DFT results

Formula; Symmetry; System; Functional; Calculated electronic band gap [eV]
(110)-oriented Cu₇Al₃ surface; C2/m, no. 12; 7.1-Å-thick slab; hybrid DFT (HSE06); 0.00
(100)-oriented CaPt₂Ga₂ surface; I4/mmm, no. 139; 6.1-Å-thick slab; DFT (r2SCAN); 0.00